Computed values

| formula | symmetry | system | method | remark | result |
|---|---|---|---|---|---|
| HCl adsorbed on Ru(0001) precovered with 6.9 Cl per nm² | - | 1.02 nm² cell | optB88-vdW//rev-vdW-DF2 | the same calculation in rev-vdW-DF2 missed its lab check on clean surfaces; an adsorbed state may be short-lived | binding energy to the surface (negative if bound) -0.22 eV |
| Mn_3/graphene | - | energetically preferred flat adsorption geometry | r2SCAN+rVV10 | its magnetic state differs between methods; the flat form isn't level | shortest Mn-Mn distance in the cluster 2.57 Å; shortest interatomic distance to C in the surface 2.29 Å; q_B(cluster) 1.05 e; net Hirshfeld spin moment of the cluster 5.8 Bohr magnetons; adhesion energy relative to the free cluster frozen in its supported geometry (positive = bound) 1.12 eV |
| dissociation of adsorbed SiH2Br into adsorbed SiH2 and Br on Mo/Si-terminated tetragonal MoSi2(110) | - | - | RPBE//rev-vdW-DF2 | not checked against measurements | reaction energy with each species adsorbed separately -0.47 eV |
| a-InGaZnO4 (low density, 5.24 g/cc) | - | Ga atom (with a share of the trapped electrons; neighbours O at 1.87, 1.90 and 1.92 Å; nearest metal Zn at 2.51 Å; 1.81 Å from the defect) at an O vacancy (charge 0; the missing O was bonded to 1 In, 1 Ga and 1 Zn; nearest metals Zn at 1.6 Å, Ga at 1.8 Å, In at 2.5 Å, Zn at 2.6 Å and In at 3.1 Å) | HSE06 ΔSCF on r2SCAN geometries | not checked against measurements; a learned potential made the glass | gallium 2p core-level binding energy minus its mean value in the film without defects -0.62 eV |
| anatase TiO2 | - | interstitial Mn (Mn_i) diffusion, path: the lowest for long-range travel, charge +3 | PBEsol | the supercell may bias an open shell's anisotropy; not checked against measurements | strain derivative of the migration barrier for biaxial strain in the (001) plane (tensile positive) 49 meV/%; lowest (signed) strain coefficient of the migration energy among orientations, under uniaxial tension along [100] -40 meV/%; maximum strain derivative of the migration barrier over orientations, uniaxial stress along [100] (tensile strain positive) 80 meV/% |
| a-Al2O3 slab with 7.2 surface OH per nm² | - | SiH4 adsorbed, 1.11 nm² surface unit cell | transition-state theory on rev-vdW-DF2//r2SCAN+rVV10 | not checked against measurements; includes a surface proton's move; one patch of a glass that a learned potential made; the slab has a lower form | Arrhenius activation energy of molecular desorption at 250 °C 0.24 eV; lg(k_des/s⁻¹), molecular desorption, T = 150 °C 11.8; lg(k_des/s⁻¹), molecular desorption, T = 250 °C 12.4; lg(k_des/s⁻¹), molecular desorption, T = 350 °C 12.8; lg(k_des/s⁻¹), molecular desorption, T = 450 °C 13.0 |
| gas-phase abstraction reaction of H atoms with WF5 to give WF4 and HF | - | - | r2SCAN-D4//ωB97X-D3(BJ) | the same calculation in ωB97M-V missed its lab check on transition metals' reaction enthalpies; strong spin-orbit coupling is left out | ΔH of reaction at 298 K -79.4 kJ/mol |
| nitrogen incorporated in place of oxygen in an amorphous oxide of In, Ga and Zn in the atomic ratio 2:1:2 | - | O site coordinated by one Zn (1.88 Å), one Ga (2.07 Å) and two In (2.16, 2.34 Å) in the pristine host | HISS | a learned potential made the glass; not checked against measurements, and a related check on crystals missed; a single hole may be bound too weakly; one site in one model | effective two-electron correlation energy (U_eff) 0.17 eV |
| non-crystalline Si2N2O | - | reaction Si-N + H2O → Si-OH + H-N of one molecule with one Si-N bond, for the bond that gave the lowest TS in the search | rev-vdW-DF2 on r2SCAN+rVV10 geometries | barely checked against measurements; a learned potential made the glass; probably about 0.2 eV too low, to judge by coupled cluster on molecules | transition-state energy above the molecule's lowest state beside the bond 0.50 eV |
| clean W(110) | - | ordered monolayer of the alkyne C12H5F17 (R-C≡CH → RCC* + ½ H2, R = 1H,1H,2H,2H-perfluorodecyl), 2.36 molecules/nm², 1 per cell | optB88-vdW on rev-vdW-DF2 geometries | not checked against measurements; noisy by about 0.05 eV | work function of the unfunctionalized surface 5.07 eV |
| HfSiO4 | I41/amd | vacancy of O, net spin 0 μB at charge +2 and 1 μB at charge +1 | HISS | one charge is never the lowest (negative U) | ΔQ (+2/+1) 6.95 amu^½ Å; maximum displacement of any atom between the q = +2 and q = +1 geometries 0.84 Å |
| cubic TiN | Fm-3m | point defect Mn_Ti, chemical potentials bounded by the elemental phases or spontaneous vacancy formation, competing compounds not considered | optB86b-vdW on r2SCAN geometries | not checked against measurements | defect formation energy of dissolved Mn, Ti-rich chemical potentials, bulk Mn reference 2.53 eV; defect formation energy of dissolved Mn, N-rich chemical potentials, bulk Mn reference 0.02 eV |
| pristine NiAl(110) | - | surface Al atom (bonded to 6 Ni and 4 Al, and to O of the adsorbate; 0.1 Å above the adsorbate-free surface's top heavy atom) beside intact adsorbed H2O, θ = 1.08 nm⁻² | RPBE ΔSCF on r2SCAN+rVV10 geometries | its lab check passed, but had no case like this | Al 2p3/2 chemical shift referenced to the substrate's own Al 2p3/2 line 0.42 eV |
| bromine-doped 2H-WS2 (P63/mmc) at a doping level of 3.7×10²⁰ atoms/cm³ (1% S-site substitution) | - | layered bulk, periodic dopants (q = 0), undoped r2SCAN+rVV10 cell, w/o SOC | TASK on r2SCAN+rVV10 geometries | not checked against measurements; its carriers are neither clearly free nor bound; the conduction band edge is ill-defined | shift ΔE of the lowest CBM-derived majority-spin level upon doping -0.156 eV; spectral weight of the lowest sublevel of the split conduction band edge (majority spin) 45 %; doping-induced shift of the second-lowest sublevel of the split conduction band edge (majority spin) 0.023 eV; spectral weight of the second-lowest level into which the conduction band edge splits (majority spin) 45 % |
| single gas-phase pair of neutral Ne and Hf atoms | - | lowest electronic state found, positive when Hf carries the partial positive charge | scalar-relativistic r2SCAN | - | net electric dipole at a pair distance of 0.25 Å -3.34 D; net electric dipole at a pair distance of 0.3 Å -0.99 D; net electric dipole at a pair distance of 0.35 Å 1.70 D; net electric dipole at a pair distance of 0.4 Å 1.92 D; net electric dipole at a pair distance of 0.45 Å 1.92 D; net electric dipole at a pair distance of 0.5 Å 1.78 D |
| gas-phase dissociative electron attachment e⁻ + TiCp(OMe) → Ti(OMe) + Cp⁻ | - | - | PBE0-D3(BJ)//ωB97X-D3(BJ) | not checked against measurements; a ground state's spin is unsure | thermochemical threshold at 0 K 2.77 eV |
| diamond-cubic Ge | - | point defect Ni_Ge, optimal growth conditions for doping, Ni at -0.52 eV and Ge at 0 eV on a chemical-potential scale where the pure elements are 0 | r2SCAN with HSE06 band edges | an unsure finite-size correction; not checked against measurements | defect formation energy of the 0 charge state for E_F at the valence band edge 1.75 eV; defect formation energy of the -1 charge state for E_F at the valence band edge 2.03 eV; defect formation energy of the -2 charge state for E_F at the valence band edge 2.65 eV; formation energy (E_F = E_g/2) 1.65 eV |
| free-standing h-BN monolayer with an Bi adatom | - | - | r2SCAN+rVV10 | not checked against measurements | neutral defect formation energy relative to bulk Bi 2.36 eV |
| coherently strained Mo on Rh(100) | - | 3 ML coverage | r2SCAN+rVV10 | - | work function (WF) 4.78 eV; minimum first-layer–substrate Rh distance 2.69 Å; net atomic charge from Bader analysis, per first-layer atom 0.39 e; absolute Hirshfeld spin moment per atom of the top layer 0.00 Bohr magnetons; d-band center (ε_d) of the topmost layer relative to E_F -0.19 eV |
| hexagonal SnNb3S6 | P6_322 | r²SCAN geometry | r²SCAN | - | ballistic conductance per unit area across the (0001) plane 0.0555 ×10¹⁵ S/m²; ballistic conductance per unit area across the (10-10) plane 0.252 ×10¹⁵ S/m²; ballistic conductance per unit area across the (11-20) plane 0.252 ×10¹⁵ S/m²; ballistic conductance per unit area across the (10-11) plane 0.239 ×10¹⁵ S/m² |
| MnP-type RuP | - | - | optB88-vdW//rev-vdW-DF2 | not checked against measurements; has imaginary modes | formation enthalpy at 298 K including harmonic vibrational contributions, with solid Ru and black phosphorus as reference states -0.499 eV/atom |
| one Au atom on free-standing monolayer 1T-TiS2 with one S vacancy in the upper face | - | - | HSE06+rVV10 on r2SCAN+rVV10 geometries | not checked against measurements | E_b(top→bottom) through the sheet, referenced to the landing site 2.43 eV; activation energy for passing through the sheet from below, starting from the landing site 1.01 eV |
| gaseous trimethyl(pyrrolidino)silane (SiMe3(NC4H8)) | - | N atom (bonded to 2 C and Si), molecule in vacuo | r2SCAN ΔSCF on r2SCAN+rVV10 geometries | - | vacuum-referenced N 1s core-level binding energy calibrated against one experimental peak 403.34 eV; N 1s binding energy shift relative to N bonded to 3 H in gas-phase NH3 -2.18 eV; initial-state part of BE(N 1s) − BE(1s of N bonded to 3 H in NH3 gas) -0.41 eV; screening contribution to the N 1s binding energy shift with respect to N bound to 3 H atoms in gaseous NH3 -1.77 eV |
| bare Si(100), with buckled dimers (p(2×2)) | - | band of the wag of CH2 bonded to C and N (mixed with the umbrella of CH3 bonded to C; 3 modes per cell) at the reacting site after the step Hf(NEtMe)4 → Hf(NEtMe)3* + NEtMe*, 1.2 nm² cell | r2SCAN+rVV10 | the product may have lower forms | lowest harmonic normal-mode frequency within the band 1367 cm-1; ω_harm (highest mode of the band) 1381 cm-1 |
| gas-phase dissociation MoO2EtCl⁻ → MoO2Cl⁻ + C2H5 | - | - | ωB97M-V//ωB97X-D3(BJ) | not checked against measurements; a ground state's spin is unsure | reaction energy for dissociation at 0 K 2.49 eV |
| monoclinic HfO2 | P2_1/c | point defect Ta_Hf, charge -1, spin 1, about C1 symmetry, nucleus: Ta with 7 O at 2.10 to 2.26 Å, part of the defect and with the most spin | DD-PBE0 on HSE06 geometries | - | net spin within the atom's Voronoi cell 1.259 electrons |
| a-SiO2 slab with 4.1 surface OH per nm² | - | reaction O-[C5H13O2Si]* + HfCp2Me2 → O-Hf(C5H5)2Me* + [C5H13O2Si]Me (HfCp2Me2 = bis(cyclopentadienyl)dimethylhafnium) at a full inhibitor layer of trimethoxy(propyl)silane (bound by Si(nPr)(OMe)3 + H* → SiC5H13O2* + CH4O; 2.8 per nm²), less one molecule per cell,, 1.45 nm² surface unit cell, gas-phase pressure of 10 Pa | transition-state theory on rev-vdW-DF2//r2SCAN+rVV10 | not checked against measurements; a higher saddle may lie on the way; from a constrained structure, not a true saddle; one patch of a glass that a learned potential made; the slab has a lower form; with estimated vibrations | log10 of the net rate per site in s⁻¹ at 150 °C, for this reaction in the absence of competing ones -24.7; log10 of the net rate per site in s⁻¹ at 250 °C, for this reaction in the absence of competing ones -20.6; log10 of the net rate per site in s⁻¹ at 350 °C, for this reaction in the absence of competing ones -17.7 |
| an isolated pair of neutral Ni and Se atoms | - | lowest electronic state found, relative to the separate atoms | scalar-relativistic LDA | not checked against measurements | interaction energy ΔE_int at 2 Å -4.880 eV |
| single gas-phase pair of neutral P and Cu atoms | - | lowest-lying electronic state obtained | scalar-relativistic r2SCAN | - | HOMO energy at 1.8 Å -5.65 eV; HOMO energy at 2 Å -5.62 eV |
| formation of GeH2F(GeH3) and GeH4 from HF and GeH2(GeH3)2 in aqueous solution | - | pure water as a continuum only, non-dissociated solutes at 1 mol/L | LC-ωPBE-D3(BJ)/SMD//B3LYP-D4 | checked against only a few measurements; the continuum hydrates HF too weakly | ΔG_rxn at 25 °C -20.6 kJ/mol |
| amorphous In-Ga-Zn oxide (In:Ga:Zn = 2:2:1) | - | Ga atom (bonded to 4 O; 3.22 Å from the defect) at interstitial H (charge +1; as a hydroxyl; nearest metals In at 2.6 Å, In at 2.8 Å, In at 2.9 Å, In at 3.0 Å and Ga at 3.1 Å) | r²SCAN | such values missed their lab check; a learned potential made the glass | nuclear quadrupole coupling constant C_Q of ⁷¹Ga -15.2 MHz; electric-field-gradient (EFG) asymmetry η 0.35 |
| amorphous In2O3 (a-In2O3) | - | In atom (bonded to 6 O; 3.16 Å from the defect) at interstitial H (charge -1; as H on metal; nearest metals In at 1.8 Å, In at 2.0 Å, In at 2.8 Å, In at 3.2 Å and In at 3.3 Å) | HSE06 on r2SCAN geometries | such values missed their lab check, which had only other elements; a learned potential made the glass; usually not the lowest form at this charge | ¹¹⁵In quadrupole coupling C_Q (eQV_zz/h) -293 MHz |